DFT results

When Ni3GaB2(11-3) surface (space group C2/m) (slab: large) is calculated with r2SCAN meta-GGA, the adsorption energy of CH3 by r2SCAN is 0.11 eV.